DFT results

Q: What does HSE06 hybrid DFT give for an Os atom occupying a Zr lattice site (Os_{Zr}) in monoclinic zirconium dioxide (charge +1, spin 3/2, about C1 symmetry, nucleus: O with 1 Os at 1.90 Å and 2 Zr at 2.12 to 2.23 Å, 1.9 Å from the atom with the most spin)?
A: The ¹⁷O principal hyperfine coupling constant (smallest in magnitude) is 5.62 MHz, the oxygen-17 hyperfine interaction tensor eigenvalue with the middle absolute value is -8.89 MHz, the ¹⁷O A-tensor eigenvalue of largest magnitude is -12.7 MHz and the A_iso^core(¹⁷O) is 7.48 MHz.

Task: estimate the HSE06 hybrid DFT result for a N–vacancy defect pair (N_{O}–V_{Al}) in theta-aluminum oxide (charge -1, spin 1/2, on the Al site with 4 O at a mean 1.77 Å and the O site with 3 Al at a mean 1.79 Å, about C1 symmetry, nucleus: O with 3 Al at 1.76 to 1.89 Å, 3.12 Å from the atom with the most spin) (remark: this charge is never the stable one).
Answer: ¹⁷O principal hyperfine coupling constant (smallest in magnitude) -1.64 MHz, oxygen-17 hyperfine interaction tensor eigenvalue with the middle absolute value -1.68 MHz, ¹⁷O A-tensor eigenvalue of largest magnitude -9.19 MHz and A_iso^core(¹⁷O) 1.84 MHz

Task: estimate the HSE06 hybrid DFT result for a N–Y defect pair (N_{O}–Y_{Hf}) in monoclinic hafnia (P21/c, no. 14) (charge +3, spin 1/2, on the O site with 3 Hf at a mean 2.08 Å, about C1 symmetry, nucleus: O with 4 Hf at 2.12 to 2.26 Å, 2.53 Å from the atom with the most spin).
Answer: ¹⁷O principal hyperfine coupling constant (smallest in magnitude) -6.29 MHz, oxygen-17 hyperfine interaction tensor eigenvalue with the middle absolute value -6.35 MHz, ¹⁷O A-tensor eigenvalue of largest magnitude -16.0 MHz and A_iso^core(¹⁷O) 2.27 MHz

Task: estimate the HSE06 hybrid DFT result for a F–Ti defect pair (F_{O}–Ti_{Hf}) in ordered Hf0.5Zr0.5O2 (Pc, no. 7) (polar orthorhombic phase, Hf and Zr in alternate (001) planes, charge -1, spin 1, on the O site with 2 Hf and 1 Zr at a mean 2.11 Å, about C1 symmetry, nucleus: O with 2 Zr at 2.09 to 2.21 Å, 1 Hf at 2.13 Å and 1 Ti at 2.22 Å, 2.22 Å from the atom with the most spin).
Answer: ¹⁷O principal hyperfine coupling constant (smallest in magnitude) -0.68 MHz, oxygen-17 hyperfine interaction tensor eigenvalue with the middle absolute value 1.17 MHz, ¹⁷O A-tensor eigenvalue of largest magnitude 2.92 MHz and A_iso^core(¹⁷O) 0.59 MHz